Compound & System & Theory & Remark & log10(r_net / s⁻¹) per site at 150 °C, competing reactions neglected & log10(r_net / s⁻¹) per site at 250 °C, competing reactions neglected & log10(r_net / s⁻¹) per site at 350 °C, competing reactions neglected \\
\hline
bare (100) face of TiN & reaction Ru(EtCp)2 → C14H17Ru* + H* (by C-H scission, on the surface's metal atoms; Ru(EtCp)2 = bis(ethylcyclopentadienyl)ruthenium) at a full inhibitor layer of diethyl disulfide (bound by Et2S2 → 2 C2H5S*; 2.8 per nm²), 1.78 nm² surface unit cell, gas-phase pressure of 10 Pa & transition-state theory on rev-vdW-DF2//r2SCAN+rVV10 & not checked against measurements; from a constrained structure, not a true saddle; its electronic state is in doubt; the final products' energy is unknown; with estimated vibrations & -28.2 & -23.0 & -19.5 \\